Computed values

bare W(110), bis(ethylcyclopentadienyl)ruthenium adsorbed on a full inhibitor layer of trimethoxy(propyl)silane (bound by Si(nPr)(OMe)3 → SiC5H13O2* + CH2O* + ½ H2; 2.0 per nm²), 1.48 nm² cell, gas at 10 Pa | transition-state theory on rev-vdW-DF2//r2SCAN+rVV10 (remark: not checked against measurements; with estimated vibrations) | log10 of the equilibrium fractional coverage by the intact molecule at 250 °C, ignoring reactions -6.3
OH-terminated amorphous SiO2 (4.1 OH nm⁻²), tetrakis(tert-butoxo)hafnium adsorbed on a full inhibitor layer of acetic acid (bound by AcOH + OH* → C2H3O2* + H2O; 3.4 per nm²), less one molecule per cell,, 1.45 nm² cell, gas at 10 Pa | transition-state theory on rev-vdW-DF2//r2SCAN+rVV10 (remark: not checked against measurements; one patch of a glass that a learned potential made; the slab has a lower form; with estimated vibrations) | log10 of the equilibrium fractional coverage by the intact molecule at 250 °C, ignoring reactions -10.6
wz-CoO(0001) with 5.7 bridging OH nm⁻², as a model of the native oxide on cobalt, tricarbonyl(trimethylenemethane)ruthenium adsorbed on a full inhibitor layer of acetic acid (bound by AcOH + OH* → C2H3O2* + H2O; 5.7 per nm²), less one molecule per cell,, 1.40 nm² cell, gas at 10 Pa | transition-state theory on optB88-vdW//r2SCAN+rVV10 (remark: not checked against measurements; this method nearly closes the oxide's gap; with estimated vibrations) | log10 of the equilibrium fractional coverage by the intact molecule at 250 °C, ignoring reactions -6.1
β-Si3N4(0001) with 6.0 OH and 6.0 NH per nm², MoOF4 adsorbed, 1.50 nm² cell, gas at 10 Pa | transition-state theory on rev-vdW-DF2//r2SCAN+rVV10 (remark: not checked against measurements; includes a surface proton's move; the slab has a lower form) | log10 of the equilibrium fractional coverage by the intact molecule at 250 °C, ignoring reactions -4.9